DFT results

Task: estimate the DFT-r2SCAN result for a Br interstitial (Br_i) in C6 Nb5 Zr1 [#12].
Answer: change in total magnetization of the cell upon insertion of one Br atom 0.00 Bohr magnetons

Task: estimate the DFT-r2SCAN result for interstitial Br in Ti2ZnN [Cmcm].
Answer: change in total magnetization of the cell upon insertion of one Br atom 0.00 Bohr magnetons